Calculated properties

formula & system & method & remark & ΔE of dissociation at 0 K [eV] \\
\hline
the gas-phase dissociation CF2BrCF2Br⁺ → CF2Br⁺ + CF2Br & parent molecule: 1,2-dibromotetrafluoroethane & ωB97M-V//ωB97X-D3(BJ) & not checked against measurements & 1.52 \\
the gas-phase dissociation TeH(OEt)⁺ → TeH + OEt⁺ (rearranged) & - & ωB97M-V//ωB97X-D3(BJ) & not checked against measurements & -0.01 \\
gas-phase dissociation AsH2(SMe)⁻ → AsH(SMe) + H⁻ & - & ωB97M-V//ωB97X-D3(BJ) & not checked against measurements & 2.14 \\
gas-phase dissociation SnF4(NH3)⁺ (in loosely held pieces) → SnF4⁺ + NH3 & - & ωB97M-V//ωB97X-D3(BJ) & not checked against measurements & 4.46 \\
gas-phase dissociation P(OMe)2⁺ → P(OMe)⁺ + OCH3 & - & ωB97M-V//ωB97X-D3(BJ) & not checked against measurements & 5.06 \\
gas-phase dissociation SiH3Ph⁺ → SiH2Ph⁺ + H & - & ωB97M-V//ωB97X-D3(BJ) & not checked against measurements & 1.57 \\
gas-phase dissociation Ru(EtCp)(CO)⁺ → Ru(CO) + EtCp⁺ & - & ωB97M-V//ωB97X-D3(BJ) & not checked against measurements; a ground state's spin is unsure & 5.30 \\
the gas-phase dissociation Hf(NMe2)3(OEt)⁺ → Hf(NMe2)3 + OEt⁺ (rearranged) & - & ωB97M-V//ωB97X-D3(BJ) & not checked against measurements & 4.58 \\
reaction HfOBr⁺(g) → HfO⁺(g) + Br(g) & - & ωB97M-V//ωB97X-D3(BJ) & not checked against measurements & 3.84 \\
reaction AsH$_2$(OH)⁺(g) → AsH(OH)⁺(g) + H(g) & - & ωB97M-V//ωB97X-D3(BJ) & not checked against measurements & 1.74 \\
gas-phase dissociation SiH2(OEt)⁻ → SiH2 + OEt⁻ & - & ωB97M-V//ωB97X-D3(BJ) & not checked against measurements & 3.39 \\
gas-phase dissociation AlH2Ph⁺ → AlHPh⁺ + H & - & ωB97M-V//ωB97X-D3(BJ) & not checked against measurements & 1.11 \\
gas-phase dissociation MgH(OMe)⁻ → MgH⁻ + OCH3 & - & ωB97M-V//ωB97X-D3(BJ) & not checked against measurements & 3.39 \\
F atom loss from gas-phase CH$_3$CF$_2$⁻ to give CH$_3$CF⁻ & parent molecule: 1,1-difluoroethyl radical & ωB97M-V//ωB97X-D3(BJ) & not checked against measurements & 5.14 \\
the gas-phase dissociation In(C5Me5)Me⁺ → InMe + C5Me5⁺ & - & ωB97M-V//ωB97X-D3(BJ) & not checked against measurements & 2.41 \\
the gas-phase dissociation P(NCO)3⁻ → P(NCO)2 + NCO⁻ & - & ωB97M-V//ωB97X-D3(BJ) & not checked against measurements & 0.91 \\